DFT results

the gas-phase ligand exchange TiCpCl3 + AlH3 → TiHCpCl2 + AlH2Cl; PW6B95-D3(BJ)//ωB97X-D3(BJ) (remark: not checked against measurements); reaction enthalpy at 298 K: -9.7 kJ/mol